Simulation summary

cubic tantalum carbide, (001) surface, 11.1 Å thick film | DFT (PBEsol) | electronic DOS in a window of about ±0.2 eV centered on the Fermi energy 0.341 states/eV per atom
merenskyite (palladium ditelluride), (11-20) surface, 8.1 Å thick film | DFT (PBEsol) | electronic DOS in a window of about ±0.2 eV centered on the Fermi energy 0.571 states/eV per atom
ordered Ta0.5Nb0.5C (No. 187) | RPBE | electronic DOS in a window of about ±0.2 eV centered on the Fermi energy 0.810 states/eV per atom | mean Fermi velocity ⟨vF⟩ 3.399 10⁵ m/s
tin (Sn), thin film exposing the (111) face, t ≈ 8 Å, outermost Sn atoms replaced with Sb | DFT (PBE) | electronic DOS in a window of about ±0.2 eV centered on the Fermi energy 0.574 states/eV per atom
hcp Fe (P63/mmc), (0001) surface, 3.8 Å film | LDA (VWN) (remark: doubtful) | electronic DOS in a window of about ±0.2 eV centered on the Fermi energy 1.918 states/eV per atom
MnP-type nickel monosilicide (No. 62) | DFT (PBE) (remark: doubtful) | electronic DOS in a window of about ±0.2 eV centered on the Fermi energy 0.243 states/eV per atom
L12 NiFe3, (111) surface, 8.0 Å thick film | DFT (PBEsol) | electronic DOS in a window of about ±0.2 eV centered on the Fermi energy 1.259 states/eV per atom | near-EF spin polarization -25.87 % | largest atomic spin magnetic moment 2.601 Bohr magnetons
KIn3 (Fm-3m), (110) surface, 10.7 Å film | DFT (PBE) (remark: doubtful) | electronic DOS in a window of about ±0.2 eV centered on the Fermi energy 0.482 states/eV per atom
SiWO4 (No. 65), (100) surface, 9.5 Å thick film | DFT (r2SCAN) | electronic DOS in a window of about ±0.2 eV centered on the Fermi energy 0.067 states/eV per atom
Ga2IrLi, thin film exposing the (110) face, t ≈ 8 Å, outermost Li atoms replaced with Cd | DFT (PBEsol) | electronic DOS in a window of about ±0.2 eV centered on the Fermi energy 0.423 states/eV per atom
indium (In) (No. 194) | DFT (PBEsol) (remark: doubtful) | electronic DOS in a window of about ±0.2 eV centered on the Fermi energy 0.456 states/eV per atom | mean Fermi velocity ⟨vF⟩ 10.38 10⁵ m/s
face-centered cubic cobalt, (111) surface, 16.2 Å thick film | DFT (r2SCAN) | electronic DOS in a window of about ±0.2 eV centered on the Fermi energy 0.671 states/eV per atom | near-EF spin polarization -61.33 % | largest atomic spin magnetic moment 1.976 Bohr magnetons